First-principles data

[HSE06] DyNaSe₂ (R3̄m), (0001) surface plane, a half layer of Na termination above Se, from the bulk band edges (remark: 4f levels left out): E_vac − E_CBM = 0.97 eV
[r2SCAN] Nb₂K₄Si₈O₂₃ (P1̄), (1 1 0) surface plane, O termination above K, KO, Si and O: occupied surface-state level above the bulk VBM = 1.29 eV, isotropic surface stress f (tensile positive) = 0.9 N/m
[r2SCAN+U] CaV0.5Mn0.5O3 (Pnma), random alloy: average V–O nearest-neighbor distance = 1.91 Å, average Mn–O nearest-neighbor distance = 1.97 Å
[r2SCAN] AlPdTm (Pnma), (1 0 1) surface plane, TmPd termination above Tm: displacement of surface palladium atoms away from the middle of the slab = -0.22 Å, displacement of surface thulium atoms away from the middle of the slab = -0.12 Å
[HSE06] ZnSiAsP (Cc), V_Si: ε(3−/4−) − Ev = 1.76 eV, Ec − ε(3−/4−) = 0.05 eV
[r2SCAN+rVV10 with HSE06 band edges] In₈As₇P (F4̄3m), P_In, Wyckoff 16e, x = 0.13, y = 0.13, z = 0.13 (remark: further charges may be stable): number of unpaired electrons (q = +2) = 0.00, number of unpaired electrons (q = +1) = 1
[r2SCAN] Mo₅Cu₄O₁₇ (P1̄), (0 0 1) surface plane, Cu termination above O, a half layer of O and O: isotropic surface stress f (tensile positive) = -0.6 N/m
[DD-RSH-CAM] BaOHI (Pnma), N_O: ε(3+/2+) − Ev = 0.20 eV, Ec − ε(3+/2+) = 6.41 eV, ε(2+/+) − Ev = 1.55 eV, Ec − ε(2+/+) = 5.06 eV, ε(+/0) − Ev = 2.51 eV, Ec − ε(+/0) = 4.10 eV
[r2SCAN with HSE06 band edges] AgSnO(AsO4) (C2/c), substitutional Dy impurity at the Ag site, in equilibrium with the phases into which the crystal would decompose (remark: further charges may be stable): formation energy with the Fermi level at midgap = 1.26 eV
[HSE06] VNaO₂F₂ (P2₁), Si_V: ε(2+/+) − Ev = 1.62 eV, Ec − ε(2+/+) = 2.24 eV, ε(+/0) − Ev = 2.04 eV, Ec − ε(+/0) = 1.82 eV, ε(0/−) − Ev = 2.91 eV, Ec − ε(0/−) = 0.95 eV
[r2SCAN] Ru₃W (Pmmn), (0 1 0) surface plane, WRu termination above 2 Ru: work function = 4.29 eV
[r2SCAN with HSE06 band edges] Ca2Ti3O8 (C2/m), Co on Ti's site, site 2a at 0 0 0 (remark: further charges may be stable): free-to-bound emission linewidth at 300 K (electron capture in charge state 0) = 0.60 eV